First-principles data

| Formula | System | Functional | Remark | Result |
|---|---|---|---|---|
| previously adsorbate-free noncrystalline InGaZnO4 surface carrying 6.9 hydrogen adatoms per square nanometer | surface area of 1.16 nm² per cell | r2SCAN+rVV10 | a rebuilt layer, which a real surface needn't reach; from a provisional projection; one patch of a glass that a learned potential made | mean ICOHP of the intact back bonds to O before the modification (surface Zn bonded to 1 H of the added atoms) -2.02 eV; mean ICOHP of the intact back bonds to O after the modification (surface Zn bonded to 1 H of the added atoms) -1.75 eV |
| c-Si | defect pair of a substitutional sulfur atom and carbon in an interstitial position (S_Si–C_i), charge +1, spin 1/2, about Cs symmetry, nucleus: Si with 1 C at 1.89 Å and 3 Si at 2.35 to 2.43 Å, 1.89 Å from the atom with the most spin | PBEsol on HSE06 geometries | another electronic state than HSE06's | net spin on the atom (in its Voronoi cell) 0.011 electrons |
| beta-Si3N4 | osmium-on-silicon substitution (Os_Si), net magnetization 2 μB (q = -4), 1 μB (q = -5), metastable geometry for q = -4 | HISS | one charge is never the lowest (negative U); an unsure charge correction; such values missed their lab check | relaxation energy (charge -4, from the geometry of charge -5) 0.75 eV; Huang Rhys factor (charge -4, from the geometry of charge -5) 14; effective phonon energy (charge -4, along the -4/-5 configuration coordinate) 42 meV; relaxation energy (charge -5, from the geometry of charge -4) 0.78 eV; Huang Rhys factor (charge -5, from the geometry of charge -4) 15; effective phonon energy (charge -5, along the -4/-5 configuration coordinate) 44 meV |
| layered hexagonal AlN co-doped with 16.7 cat% Zn and 16.7 cat% Hf, held flat | σ = 0, single SQS configuration, Al32Zn8Hf8N48 | DFT (PBEsol) | not checked against measurements | lattice constant a 3.393 Å; lattice constant c 4.331 Å |